At the r²SCAN level, K2NaTlF6 (Fm-3m) shows an E_hull of 21 meV per atom, a cohesive energy of the solid of 3.66 eV per atom, a theoretical density of 4.24 g/cc and a spin-orbit-corrected formation energy per atom of -2.634 eV per atom.